DFT results

* the reaction CH3CH2I* → CH2CH2I* + H* on Ru(0001) precovered with 5.9 CH3 per nm², 1.02 nm² cell: harmonic transition-state theory on optB88-vdW//rev-vdW-DF2 (remark: the same calculation in rev-vdW-DF2 missed its lab check on clean surfaces' barriers; the saddle is mainly another motion than the bond's breaking; further bonds break past the saddle) log10 k_fwd (s⁻¹) at 200 °C 10.7, log10 k_fwd (s⁻¹) at 300 °C 10.9, log10 k_fwd (s⁻¹) at 400 °C 11.1
* gaseous SiH3, name: silyl radical: PBE0-D3(BJ)//ωB97X-D3(BJ) (remark: not checked against measurements) vertical ionization energy 8.96 eV, E(neutral) − E(anion) with both at the neutral equilibrium geometry 0.84 eV, anion VDE 1.76 eV
* 4H-silicon carbide, complex of silicon-site germanium and a carbon monovacancy (Ge(Si)–V(C)), 4H polytype, charge +2, on the C site with 4 Si at 1.89 Å and the Si site with 4 C at 1.89 to 1.90 Å, atom: Ge with 3 C at 1.95 to 1.96 Å, part of the defect: r2SCAN (remark: the vacancy's electrons may be shared out unevenly) QTAIM atomic charge of Ge in the ground state 1.04 e
* amorphous SiO2 surface bearing 4.1 OH groups per nm², reaction O-H* + Ru(dmbd)(CO)3 → O-Ru(CO)3(dmbd·H)* (Ru(dmbd)(CO)3 = tricarbonyl(2,3-dimethylbutadiene)ruthenium) at a full inhibitor layer of bis(dimethylamino)dimethylsilane (bound by SiMe2(NMe2)2 + H* → SiC4H12N* + C2H7N; 2.1 per nm²), less one molecule per cell,, 1.45 nm² supercell, gas pressure 10 Pa: transition-state theory on rev-vdW-DF2//r²SCAN+rVV10 (remark: not checked against measurements; one patch of a glass that a learned potential made; the reference layer relaxed to a lower form; the slab has a lower form; with estimated vibrations) log k (base 10, k in s⁻¹) for the surface reaction from the adsorbed state at 250 °C -10.0
* solid Mo(C5H4tBu)2H2, 2 formula units per primitive cell of the P-1 molecular crystal: rev-vdW-DF2 (remark: this method missed its lab check on differences between like compounds; this functional's sublimation energies depend on the pseudopotentials) static sublimation energy without vibrational contributions 121.0 kJ/mol, approximate solid-to-gas enthalpy change at 298 K (static energy change − 2RT) 116.1 kJ/mol, negative of the intermolecular lattice energy 123.1 kJ/mol, energy of the gas-phase optimised molecule relative to the isolated molecule in its crystal conformation -2.1 kJ/mol
* an isolated pair of neutral Sc and Ag atoms, lowest electronic state found, relative to the separate atoms: scalar-relativistic r²SCAN (remark: not checked against measurements) potential energy of interaction with the atoms 1.2 Å apart 51.83 eV, potential energy of interaction with the atoms 1.3 Å apart 33.60 eV, potential energy of interaction with the atoms 1.4 Å apart 21.66 eV, potential energy of interaction with the atoms 1.5 Å apart 13.79 eV, potential energy of interaction with the atoms 1.6 Å apart 8.614 eV, potential energy of interaction with the atoms 1.8 Å apart 2.929 eV
* hydrogenated amorphous carbon (a-C:H) with 36% H (modelled as C96H54), one Ne atom, at one cell's bottleneck, centred 1.89 Å from the nearest atom of the undisturbed glass, closest contact Ne to H 1.99 Å: PBE0-D3(BJ) on r²SCAN+rVV10 geometries (remark: not checked against measurements; the glass is a bond-switching model) energy barrier for permeation from the gas phase to the highest saddle point on the most favourable path through the glass 0.49 eV, diffusion activation energy ED (maximum along the most favourable pathway through the glass, measured from the most stable site) 0.57 eV
* cobalt aluminide (Pm-3m), tensile axis ∥ [111], all other σij = 0: PBEsol σ_true at 1% tensile strain 3.45 GPa, σ_true at 2.5% tensile strain 8.05 GPa, σ_true at 5% tensile strain 14.3 GPa, σ_true at 7.5% tensile strain 19.2 GPa, σ_true at 10% tensile strain 22.9 GPa, σ_true at 12.5% tensile strain 25.5 GPa
* TaF3* dissociation to TaF2* + F* over ε-TaN(10-11) with N termination: rev-vdW-DF2 (remark: this method missed its lab check) activation energy (Ea) relative to the adsorbed reactant state 0.42 eV, ETS − E(gas-phase reactant) -4.46 eV
* amorphous HfF4 (a-HfF4), reaction Hf(HCOO)* + 3 F* → Hf vacancy + HfF3(HCOO)(g) at a top Hf atom (originally bonded to 6 F), surface area of 1.39 nm² per cell: rev-vdW-DF2//r²SCAN+rVV10 (remark: not checked against measurements; one site of one small amorphous model) energy cost of releasing the etch product from the surface into the gas phase 2.72 eV
* an adatom of F on free-standing monolayer SnO: rev-vdW-DF2 (remark: one charge is never the lowest in HSE06 (negative U); such values missed their lab check) (+1/0) charge transition level above the VBM 1.20 eV, (+1/0) charge transition level below the CBM 1.84 eV, (+1/0) transition level referenced to vacuum -4.38 eV, (0/-1) charge transition level above the VBM 0.69 eV, (0/-1) charge transition level below the CBM 2.36 eV, (0/-1) transition level referenced to vacuum -4.90 eV
* interstitial H atom close to the interface between SiO2 and Si(001) (model no. 3), amorphous SiO2 layer, 0.5 Å away from interface 1, bonded to 1 silicon atom(s) when the charge is +1 and 1 when it is -1: r2SCAN (remark: one site in one model; one charge is only metastable; the same calculation in HSE06 missed its lab check) (+1/-1) charge transition level above the Si VBM 1.03 eV